Relaxed structures from a DFT study of CH3C(CH2)NC(CH3)NCH(CH2)CH2 adsorbed on Al-terminated NiAl(100)

They can include metastable forms and reference structures, such as a clean host or a free molecule. Learned potentials proposed many of the starting structures, and made any amorphous part.

A slab (Al72C8H13N2Ni54), relaxed in rev-vdW-DF2 with the first 72 atoms held:
149
Lattice="12.2214 0 0 0 12.2214 0 0 0 27.5" pbc="T T F"
Al 2.037 0 6
Al 6.111 0 6
Al 10.184 0 6
Al 0 2.037 6
Al 4.074 2.037 6
Al 8.148 2.037 6
Al 2.037 4.074 6
Al 6.111 4.074 6
Al 10.184 4.074 6
Al 0 6.111 6
Al 4.074 6.111 6
Al 8.148 6.111 6
Al 2.037 8.148 6
Al 6.111 8.148 6
Al 10.184 8.148 6
Al 0 10.184 6
Al 4.074 10.184 6
Al 8.148 10.184 6
Ni 0 0 7.44
Ni 4.074 0 7.44
Ni 8.148 0 7.44
Ni 2.037 2.037 7.44
Ni 6.111 2.037 7.44
Ni 10.184 2.037 7.44
Ni 0 4.074 7.44
Ni 4.074 4.074 7.44
Ni 8.148 4.074 7.44
Ni 2.037 6.111 7.44
Ni 6.111 6.111 7.44
Ni 10.184 6.111 7.44
Ni 0 8.148 7.44
Ni 4.074 8.148 7.44
Ni 8.148 8.148 7.44
Ni 2.037 10.184 7.44
Ni 6.111 10.184 7.44
Ni 10.184 10.184 7.44
Al 2.037 0 8.881
Al 6.111 0 8.881
Al 10.184 0 8.881
Al 0 2.037 8.881
Al 4.074 2.037 8.881
Al 8.148 2.037 8.881
Al 2.037 4.074 8.881
Al 6.111 4.074 8.881
Al 10.184 4.074 8.881
Al 0 6.111 8.881
Al 4.074 6.111 8.881
Al 8.148 6.111 8.881
Al 2.037 8.148 8.881
Al 6.111 8.148 8.881
Al 10.184 8.148 8.881
Al 0 10.184 8.881
Al 4.074 10.184 8.881
Al 8.148 10.184 8.881
Ni 0 0 10.321
Ni 4.074 0 10.321
Ni 8.148 0 10.321
Ni 2.037 2.037 10.321
Ni 6.111 2.037 10.321
Ni 10.184 2.037 10.321
Ni 0 4.074 10.321
Ni 4.074 4.074 10.321
Ni 8.148 4.074 10.321
Ni 2.037 6.111 10.321
Ni 6.111 6.111 10.321
Ni 10.184 6.111 10.321
Ni 0 8.148 10.321
Ni 4.074 8.148 10.321
Ni 8.148 8.148 10.321
Ni 2.037 10.184 10.321
Ni 6.111 10.184 10.321
Ni 10.184 10.184 10.321
Al 10.206 0.001 11.74
Al 12.22 6.109 11.745
Al 6.12 0 11.75
Al 12.212 2.035 11.775
Al 4.083 2.076 11.78
Al 8.134 2.05 11.795
Al 2.04 4.082 11.763
Al 6.111 4.071 11.794
Al 10.15 4.074 11.768
Al 4.065 6.117 11.793
Al 8.148 6.102 11.793
Al 6.109 8.148 11.787
Al 10.167 8.132 11.759
Al 2.055 8.154 11.774
Al 0.009 10.182 11.771
Al 4.086 10.175 11.779
Al 8.145 10.162 11.777
Al 2.042 12.219 11.752
Ni 4.073 0.043 13.107
Ni 12.191 4.1 13.134
Ni 12.219 8.111 13.134
Ni 2.058 2.031 13.239
Ni 6.116 6.118 13.176
Ni 10.179 6.103 13.236
Ni 10.161 10.142 13.217
Ni 0.082 12.214 13.226
Ni 8.165 12.203 13.172
Ni 6.11 2.035 13.314
Ni 10.139 2.063 13.262
Ni 4.013 4.063 13.331
Ni 2.018 6.128 13.266
Ni 4.038 8.2 13.346
Ni 8.176 8.173 13.35
Ni 2.084 10.204 13.29
Ni 6.139 10.174 13.275
Ni 8.155 4.006 13.393
Al 10.274 12.207 14.466
Al 12.209 2.073 14.598
Al 1.938 4.072 14.585
Al 6.078 4.109 14.613
Al 10.235 4.08 14.629
Al 4.087 6.126 14.625
Al 8.126 6.104 14.634
Al 12.204 6.111 14.625
Al 6.108 8.13 14.62
Al 10.251 8.129 14.612
Al 1.964 8.169 14.629
Al 12.206 10.133 14.588
Al 6.085 12.211 14.555
Al 2.026 0.012 14.66
Al 4.094 10.28 14.681
Al 8.197 10.255 14.743
Al 8.153 1.907 14.778
Al 4.073 2.025 14.751
N 4.051 11.232 16.329
N 6.23 11.943 16.467
C 2.905 12.208 16.516
C 3.471 1.425 16.609
C 8.14 1.265 16.723
C 8.383 10.853 16.689
H 2.65 2.107 16.896
H 9.445 11.008 16.956
H 9.173 1.314 17.114
C 5.165 11.506 17.092
C 7.557 12.098 17.092
H 7.572 2.024 17.293
H 8.047 10.002 17.314
H 4.247 1.534 17.393
H 1.039 0.23 17.595
H 1.665 10.783 17.612
C 1.958 11.845 17.661
H 7.425 12.087 18.187
C 5.136 11.309 18.584
H 2.394 12.042 18.657
H 5.887 10.555 18.87
H 4.154 10.943 18.894
H 5.372 0.015 19.129

A slab (Al72C8H13N2Ni54), relaxed in rev-vdW-DF2 with the first 72 atoms held:
149
Lattice="12.2214 0 0 0 12.2214 0 0 0 27.5" pbc="T T F"
Al 2.037 0 6
Al 6.111 0 6
Al 10.184 0 6
Al 0 2.037 6
Al 4.074 2.037 6
Al 8.148 2.037 6
Al 2.037 4.074 6
Al 6.111 4.074 6
Al 10.184 4.074 6
Al 0 6.111 6
Al 4.074 6.111 6
Al 8.148 6.111 6
Al 2.037 8.148 6
Al 6.111 8.148 6
Al 10.184 8.148 6
Al 0 10.184 6
Al 4.074 10.184 6
Al 8.148 10.184 6
Ni 0 0 7.44
Ni 4.074 0 7.44
Ni 8.148 0 7.44
Ni 2.037 2.037 7.44
Ni 6.111 2.037 7.44
Ni 10.184 2.037 7.44
Ni 0 4.074 7.44
Ni 4.074 4.074 7.44
Ni 8.148 4.074 7.44
Ni 2.037 6.111 7.44
Ni 6.111 6.111 7.44
Ni 10.184 6.111 7.44
Ni 0 8.148 7.44
Ni 4.074 8.148 7.44
Ni 8.148 8.148 7.44
Ni 2.037 10.184 7.44
Ni 6.111 10.184 7.44
Ni 10.184 10.184 7.44
Al 2.037 0 8.881
Al 6.111 0 8.881
Al 10.184 0 8.881
Al 0 2.037 8.881
Al 4.074 2.037 8.881
Al 8.148 2.037 8.881
Al 2.037 4.074 8.881
Al 6.111 4.074 8.881
Al 10.184 4.074 8.881
Al 0 6.111 8.881
Al 4.074 6.111 8.881
Al 8.148 6.111 8.881
Al 2.037 8.148 8.881
Al 6.111 8.148 8.881
Al 10.184 8.148 8.881
Al 0 10.184 8.881
Al 4.074 10.184 8.881
Al 8.148 10.184 8.881
Ni 0 0 10.321
Ni 4.074 0 10.321
Ni 8.148 0 10.321
Ni 2.037 2.037 10.321
Ni 6.111 2.037 10.321
Ni 10.184 2.037 10.321
Ni 0 4.074 10.321
Ni 4.074 4.074 10.321
Ni 8.148 4.074 10.321
Ni 2.037 6.111 10.321
Ni 6.111 6.111 10.321
Ni 10.184 6.111 10.321
Ni 0 8.148 10.321
Ni 4.074 8.148 10.321
Ni 8.148 8.148 10.321
Ni 2.037 10.184 10.321
Ni 6.111 10.184 10.321
Ni 10.184 10.184 10.321
Al 4.072 1.993 11.72
Al 6.133 4.075 11.719
Al 4.065 6.119 11.728
Al 12.195 10.182 11.742
Al 2.035 0.01 11.773
Al 0.012 2.05 11.784
Al 8.17 2.031 11.781
Al 1.994 4.082 11.77
Al 10.22 4.084 11.805
Al 8.2 6.132 11.769
Al 12.209 6.095 11.819
Al 2.024 8.123 11.776
Al 10.165 8.132 11.797
Al 6.118 8.213 11.79
Al 4.078 10.185 11.782
Al 8.121 10.185 11.817
Al 6.129 12.194 11.803
Al 10.166 12.219 11.772
Ni 4.06 4.023 12.999
Ni 6.164 6.164 13.067
Ni 6.12 2.035 13.211
Ni 10.236 2.005 13.208
Ni 8.139 4.133 13.214
Ni 4.079 8.127 13.205
Ni 12.205 8.153 13.235
Ni 1.956 10.181 13.156
Ni 10.172 10.188 13.183
Ni -0.001 12.214 13.241
Ni 4.106 12.21 13.236
Ni 2.04 2.071 13.274
Ni 2.061 6.062 13.347
Ni 8.111 0.012 13.361
Ni 0.097 4.07 13.401
Ni 10.148 6.109 13.4
Ni 8.091 8.116 13.354
Ni 6.083 10.218 13.47
Al 4.069 2.026 14.507
Al 6.028 4.125 14.486
Al 4.172 6.067 14.484
Al 8.175 2.124 14.596
Al 10.201 4.012 14.619
Al 2.044 8.158 14.614
Al 10.168 8.194 14.648
Al 3.945 10.168 14.599
Al 12.192 10.18 14.603
Al 2.049 12.201 14.609
Al 10.184 12.216 14.628
Al 0.037 2.002 14.663
Al 0.015 6.143 14.666
Al 8.187 10.168 14.664
Al 6.095 0.089 14.793
Al 2.275 4.076 14.766
Al 8.06 6.063 14.756
Al 6.031 8.116 14.756
N 4.967 5.012 15.927
N 4.38 2.641 16.301
C 3.876 4.057 16.409
C 7.348 5.632 16.637
C 5.567 7.383 16.629
C 5.505 0.572 16.769
H 4.566 12.208 16.757
H 7.618 4.587 16.878
C 5.844 5.886 16.855
H 4.513 7.627 16.863
C 5.215 1.978 17.083
H 7.902 6.262 17.358
H 6.177 7.955 17.353
H 6.2 0.127 17.494
H 2.802 5.406 17.696
C 3.267 4.408 17.754
H 5.562 5.623 17.89
H 2.473 3.685 17.994
H 5.958 3.676 18.229
H 6.926 2.178 18.334
C 5.907 2.585 18.266
H 3.973 4.421 18.602
H 5.383 2.288 19.191

A slab (Al72C8H13N2Ni54), relaxed in rev-vdW-DF2 with the first 72 atoms held:
149
Lattice="12.2214 0 0 0 12.2214 0 0 0 27.5" pbc="T T F"
Al 2.037 0 6
Al 6.111 0 6
Al 10.184 0 6
Al 0 2.037 6
Al 4.074 2.037 6
Al 8.148 2.037 6
Al 2.037 4.074 6
Al 6.111 4.074 6
Al 10.184 4.074 6
Al 0 6.111 6
Al 4.074 6.111 6
Al 8.148 6.111 6
Al 2.037 8.148 6
Al 6.111 8.148 6
Al 10.184 8.148 6
Al 0 10.184 6
Al 4.074 10.184 6
Al 8.148 10.184 6
Ni 0 0 7.44
Ni 4.074 0 7.44
Ni 8.148 0 7.44
Ni 2.037 2.037 7.44
Ni 6.111 2.037 7.44
Ni 10.184 2.037 7.44
Ni 0 4.074 7.44
Ni 4.074 4.074 7.44
Ni 8.148 4.074 7.44
Ni 2.037 6.111 7.44
Ni 6.111 6.111 7.44
Ni 10.184 6.111 7.44
Ni 0 8.148 7.44
Ni 4.074 8.148 7.44
Ni 8.148 8.148 7.44
Ni 2.037 10.184 7.44
Ni 6.111 10.184 7.44
Ni 10.184 10.184 7.44
Al 2.037 0 8.881
Al 6.111 0 8.881
Al 10.184 0 8.881
Al 0 2.037 8.881
Al 4.074 2.037 8.881
Al 8.148 2.037 8.881
Al 2.037 4.074 8.881
Al 6.111 4.074 8.881
Al 10.184 4.074 8.881
Al 0 6.111 8.881
Al 4.074 6.111 8.881
Al 8.148 6.111 8.881
Al 2.037 8.148 8.881
Al 6.111 8.148 8.881
Al 10.184 8.148 8.881
Al 0 10.184 8.881
Al 4.074 10.184 8.881
Al 8.148 10.184 8.881
Ni 0 0 10.321
Ni 4.074 0 10.321
Ni 8.148 0 10.321
Ni 2.037 2.037 10.321
Ni 6.111 2.037 10.321
Ni 10.184 2.037 10.321
Ni 0 4.074 10.321
Ni 4.074 4.074 10.321
Ni 8.148 4.074 10.321
Ni 2.037 6.111 10.321
Ni 6.111 6.111 10.321
Ni 10.184 6.111 10.321
Ni 0 8.148 10.321
Ni 4.074 8.148 10.321
Ni 8.148 8.148 10.321
Ni 2.037 10.184 10.321
Ni 6.111 10.184 10.321
Ni 10.184 10.184 10.321
Al 4.069 10.193 11.737
Al 2.026 -0.001 11.779
Al 6.114 0.009 11.756
Al 10.195 0.025 11.782
Al 0.003 2.009 11.783
Al 4.075 2.041 11.783
Al 8.169 2.029 11.765
Al 2.072 4.072 11.789
Al 6.104 4.066 11.782
Al 10.195 4.077 11.777
Al 4.056 6.104 11.776
Al 8.147 6.127 11.761
Al 12.209 6.117 11.78
Al 2.004 8.135 11.779
Al 6.108 8.149 11.753
Al 10.191 8.143 11.779
Al 0.005 10.18 11.789
Al 8.14 10.175 11.752
Ni 0.042 4.041 13.147
Ni 4.056 8.206 13.108
Ni 8.156 4.099 13.177
Ni 6.115 6.086 13.217
Ni 8.099 8.179 13.242
Ni 10.177 10.193 13.165
Ni 4.098 12.177 13.153
Ni 8.114 12.166 13.188
Ni 0.012 0.007 13.343
Ni 2.01 2.051 13.274
Ni 6.145 2.053 13.276
Ni 10.262 2.139 13.339
Ni 4.129 4.075 13.35
Ni 1.955 6.073 13.301
Ni 10.163 6.082 13.253
Ni 2.041 10.166 13.252
Ni 6.105 10.198 13.264
Ni 0.005 8.108 13.369
Al 8.199 1.994 14.528
Al 6.103 0.013 14.622
Al 4.08 1.96 14.585
Al 4.085 6.196 14.56
Al 8.095 6.185 14.624
Al 2.092 8.123 14.632
Al 6.027 8.147 14.574
Al 10.147 8.172 14.588
Al 4.067 10.179 14.623
Al 8.165 10.18 14.636
Al 12.196 10.184 14.626
Al 2.108 12.213 14.601
Al 10.14 12.206 14.579
Al 2.107 4.067 14.706
Al 6.169 4.062 14.742
Al 12.148 5.997 14.688
Al 0.022 2.04 14.751
Al 10.132 4.128 14.789
N 11.545 4.871 16.236
N 9.31 4.936 16.485
C 6.882 4.401 16.614
C 7.975 5.498 16.59
C 12.132 2.491 16.718
C 1.726 4.25 16.673
C 0.27 3.956 17.001
H 1.997 5.271 17
C 10.444 5.327 17.008
H 11.11 2.275 17.08
H 7.261 3.478 17.091
H 2.368 3.551 17.236
H 6.049 4.751 17.247
H 0.59 1.839 17.296
H 6.706 6.969 17.48
C 7.717 6.564 17.646
H 8.413 7.414 17.59
H 10.746 7.294 17.795
H 0.082 4.165 18.073
C 10.705 6.251 18.159
H 11.689 6.029 18.592
H 7.729 6.149 18.671
H 9.945 6.185 18.943

A slab (Al72C8H13N2Ni54), relaxed in rev-vdW-DF2 with the first 72 atoms held:
149
Lattice="12.2214 0 0 0 12.2214 0 0 0 27.5" pbc="T T F"
Al 2.037 0 6
Al 6.111 0 6
Al 10.184 0 6
Al 0 2.037 6
Al 4.074 2.037 6
Al 8.148 2.037 6
Al 2.037 4.074 6
Al 6.111 4.074 6
Al 10.184 4.074 6
Al 0 6.111 6
Al 4.074 6.111 6
Al 8.148 6.111 6
Al 2.037 8.148 6
Al 6.111 8.148 6
Al 10.184 8.148 6
Al 0 10.184 6
Al 4.074 10.184 6
Al 8.148 10.184 6
Ni 0 0 7.44
Ni 4.074 0 7.44
Ni 8.148 0 7.44
Ni 2.037 2.037 7.44
Ni 6.111 2.037 7.44
Ni 10.184 2.037 7.44
Ni 0 4.074 7.44
Ni 4.074 4.074 7.44
Ni 8.148 4.074 7.44
Ni 2.037 6.111 7.44
Ni 6.111 6.111 7.44
Ni 10.184 6.111 7.44
Ni 0 8.148 7.44
Ni 4.074 8.148 7.44
Ni 8.148 8.148 7.44
Ni 2.037 10.184 7.44
Ni 6.111 10.184 7.44
Ni 10.184 10.184 7.44
Al 2.037 0 8.881
Al 6.111 0 8.881
Al 10.184 0 8.881
Al 0 2.037 8.881
Al 4.074 2.037 8.881
Al 8.148 2.037 8.881
Al 2.037 4.074 8.881
Al 6.111 4.074 8.881
Al 10.184 4.074 8.881
Al 0 6.111 8.881
Al 4.074 6.111 8.881
Al 8.148 6.111 8.881
Al 2.037 8.148 8.881
Al 6.111 8.148 8.881
Al 10.184 8.148 8.881
Al 0 10.184 8.881
Al 4.074 10.184 8.881
Al 8.148 10.184 8.881
Ni 0 0 10.321
Ni 4.074 0 10.321
Ni 8.148 0 10.321
Ni 2.037 2.037 10.321
Ni 6.111 2.037 10.321
Ni 10.184 2.037 10.321
Ni 0 4.074 10.321
Ni 4.074 4.074 10.321
Ni 8.148 4.074 10.321
Ni 2.037 6.111 10.321
Ni 6.111 6.111 10.321
Ni 10.184 6.111 10.321
Ni 0 8.148 10.321
Ni 4.074 8.148 10.321
Ni 8.148 8.148 10.321
Ni 2.037 10.184 10.321
Ni 6.111 10.184 10.321
Ni 10.184 10.184 10.321
Al 2.036 8.164 11.731
Al 8.126 10.19 11.744
Al 2.05 0.021 11.761
Al 10.192 0.02 11.776
Al 4.082 2.046 11.787
Al 8.177 2.033 11.777
Al 12.216 2.051 11.788
Al 2.039 4.059 11.77
Al 6.11 4.086 11.784
Al 10.193 4.069 11.801
Al 4.091 6.103 11.772
Al 8.136 6.109 11.795
Al 12.204 6.086 11.774
Al 6.108 8.128 11.772
Al 10.161 8.127 11.754
Al 4.072 10.177 11.778
Al 12.215 10.196 11.755
Al 6.119 12.218 11.763
Ni 10.122 10.19 13.108
Ni 6.152 2.005 13.18
Ni 8.15 4.083 13.203
Ni 2.032 6.109 13.179
Ni 4.09 8.083 13.219
Ni 12.182 8.104 13.169
Ni 8.117 8.151 13.22
Ni 6.129 10.19 13.188
Ni 2.009 10.283 13.229
Ni 0.042 0.042 13.28
Ni 2.026 2.017 13.272
Ni 10.23 1.998 13.329
Ni 0.018 4.085 13.326
Ni 4.073 4.142 13.284
Ni 10.208 6.119 13.333
Ni 4.1 12.204 13.284
Ni 8.17 12.215 13.296
Ni 6.053 6.114 13.408
Al 2.017 8.241 14.443
Al 12.127 10.127 14.531
Al 4.128 2.063 14.598
Al 8.155 2.058 14.625
Al 2.077 4.047 14.616
Al 6.13 4.01 14.623
Al 10.172 4.068 14.644
Al 8.148 6.105 14.639
Al 6.107 8.198 14.637
Al 10.151 8.204 14.59
Al 4.103 10.12 14.599
Al 8.15 10.17 14.627
Al 10.226 12.144 14.642
Al 6.115 12.213 14.631
Al 0.028 2.046 14.73
Al 0.063 6.179 14.711
Al 2.1 12.2 14.673
Al 3.956 6.152 14.77
N 1.677 4.305 16.537
H 0.526 11.706 16.544
N 0.801 2.166 16.62
C 0.711 6.545 16.622
C 3.318 6.145 16.715
C 1.544 12.1 16.699
H 0.976 7.614 16.757
C 1.895 5.67 17.084
H 3.435 7.172 17.108
C 1.584 1.223 17.171
C 0.949 3.449 17.191
H 4.036 5.525 17.286
H 12.073 6.394 17.302
H 2.178 11.405 17.258
H 3.023 2.575 18.1
H 3.399 0.835 18.235
C 2.589 1.575 18.235
H 1.862 5.584 18.185
H 11.687 4.462 18.358
C 0.257 3.708 18.496
H 12.011 2.786 18.859
H 2.111 1.537 19.23
H 0.946 4.096 19.261
